Computed values

SrLaAsS (R3m), neutral S interstitial, 28-atom supercell, elemental reference states | DFT-LDA (remark: doubtful: it includes the strain energy of another functional's geometry) | energy of formation: -0.20 eV
K3ScTa2O9 (P-3m1), neutral O vacancy defect (next to 2 Ta), 30-atom supercell, elemental reference states | SevenNet-0 (machine-learned potential) | energy of formation: -0.48 eV
Ti4Nb3Pd (Pmmm), neutral Pd vacancy defect, 32-atom supercell, elemental reference states | r2SCAN meta-GGA | energy of formation: 3.19 eV
Ga3AlSe4 (P63mc), neutral Ga vacancy (site 2 of 3), 48-atom cell, from the pure elements | r2SCAN+D3(BJ) | energy of formation: 3.06 eV
La2RuPd (Fm-3m), neutral antisite Pd on the La sublattice, 32-atom supercell, elemental reference states | r2SCAN+SOC | energy of formation: 1.92 eV
Sc6Zn5Si (Cmmm), neutral Sc vacancy defect (8-fold site), 36-atom supercell, elemental reference states | PET-OMat-S (machine-learned potential) | energy of formation: 1.99 eV
ScHf2NiCu2Al3 (Amm2), neutral Sc vacancy defect, 36-atom supercell, elemental reference states | DFT (PBEsol) | energy of formation: 3.76 eV
rock-salt lead sulfide, neutral Li at an interstitial site, supercell of 32 atoms, under lead-rich conditions | WC (remark: doubtful: it includes the strain energy of another functional's geometry) | energy of formation: -0.39 eV
Au4InP10 (R3m), neutral P vacancy defect (site 3 of 4), 30-atom supercell, elemental reference states | r2SCAN-L (remark: doubtful: it includes the strain energy of another functional's geometry) | energy of formation: 0.97 eV
ordered TiMnCoGa0.5Al0.5 (P-4m2), neutral antisite Al on the Co sublattice, 32-atom supercell, elemental reference states | r2SCAN meta-GGA (remark: doubtful) | energy of formation: 0.57 eV
Ba2AgO6I (R-3), neutral Ag vacancy defect, 40-atom supercell, elemental reference states | vdW-DF3-opt2 | energy of formation: 0.50 eV
SrMg5Bi4 (P-3m1), neutral antisite Mg on the Sr sublattice, 40-atom supercell, elemental reference states | HSE06 hybrid DFT (remark: doubtful: it includes the strain energy of another functional's geometry) | energy of formation: 2.30 eV
ScPdGa4 (P21/m), neutral Pd-on-Ga antisite (6-fold site), 24-atom cell, from the pure elements | DFT (PBEsol) | energy of formation: -1.00 eV
Mg7Al (I4/mmm), neutral Mg vacancy defect (next to 12 Mg), supercell of 40 atoms, under aluminum-rich conditions | vdW-DF-cx (remark: doubtful: it includes the strain energy of another functional's geometry) | energy of formation: 0.77 eV
LiBa2PtO6 (Fm-3m), neutral Ba vacancy defect, 40-atom supercell, elemental reference states | r2SCAN-L | energy of formation: 9.41 eV
MgScS2 (R-3m), neutral Mg vacancy defect, 28-atom supercell, elemental reference states | DFT (PBEsol) | energy of formation: 0.02 eV
ordered In0.25Ga0.125Al0.625N (Cm), neutral N vacancy defect (site 7 of 8), 32-atom supercell, elemental reference states | r2SCAN+rVV10 | energy of formation: 4.47 eV
PtPd3Ga4 (R3), neutral Pt vacancy, 32-atom cell, from the pure elements | HSE06 hybrid DFT (remark: doubtful: it includes the strain energy of another functional's geometry) | energy of formation: 2.19 eV
VMnIr2 (P4/mmm), neutral Ir vacancy defect, 32-atom supercell, elemental reference states | DFT (PBEsol) (remark: doubtful) | energy of formation: 3.36 eV
Ta2CN (P-6m2), neutral B at an interstitial site, 32-atom supercell, elemental reference states | r2SCAN meta-GGA | energy of formation: -1.79 eV
Fe3PtNi8 (P2/m), neutral Pt-on-Ni antisite (site 5 of 5), 24-atom cell, from the pure elements | r2SCAN meta-GGA (remark: doubtful: it includes the strain energy of another functional's geometry) | energy of formation: 0.16 eV
RbCuC2 (P4_2/mmc), neutral Rb interstitial, 32-atom supercell, elemental reference states | AM05 (remark: doubtful: it includes the strain energy of another functional's geometry) | energy of formation: 0.32 eV
In3Ga2P4Sb (P1), neutral Ga-on-Sb antisite, 40-atom cell, from the pure elements | DFT (PBEsol) | energy of formation: 1.35 eV
SnPtS2Se2, neutral Sn vacancy defect in a sheet, 36-atom supercell, elemental reference states | PET-OMat-S (machine-learned potential) | energy of formation: 3.11 eV
IrNiCu2Al4 (Cmm2), neutral Ni vacancy defect, 32-atom supercell, elemental reference states | DFT (PBEsol) | energy of formation: 1.90 eV
ordered Sc2AgIn0.5Al0.5 (R-3m), neutral antisite Ag on the Sc sublattice (next to 4 Ag, 3 Al, 1 In and 6 Sc), 32-atom supercell, elemental reference states | r2SCAN meta-GGA | energy of formation: 1.00 eV
Ta5W6Mo (Immm), neutral antisite Ta on the W sublattice (next to 1 Mo and 7 Ta), 24-atom supercell, elemental reference states | rev-vdW-DF2 (remark: doubtful: it includes the strain energy of another functional's geometry) | energy of formation: 0.21 eV
Ga6Te4SeS, neutral Te vacancy (site 4 of 4) in a sheet, 60-atom cell, from the pure elements | r2SCAN+D4 (remark: doubtful: it includes the strain energy of another functional's geometry) | energy of formation: 2.39 eV
ordered Hf1.25Zr0.25Ti0.5N (P1), neutral antisite Hf on the Ti sublattice, 36-atom supercell, elemental reference states | PET-OMAD-S (machine-learned potential) | energy of formation: 0.08 eV
Ca2MgPt7P3 (I-4m2), neutral Mg interstitial, 26-atom supercell, elemental reference states | HSE06 hybrid DFT (remark: doubtful: it includes the strain energy of another functional's geometry) | energy of formation: -0.12 eV
NbW3S3Se5 (Cm), neutral Se vacancy defect (site 5 of 5), 24-atom supercell, elemental reference states | optB88-vdW (remark: doubtful: it includes the strain energy of another functional's geometry) | energy of formation: 2.31 eV
Ga3Al3As2Sb4 (Pmm2), neutral antisite Ga on the Sb sublattice (site 1 of 3), 24-atom supercell, elemental reference states | PET-MAD-S 1.6 (machine-learned potential) | energy of formation: 1.65 eV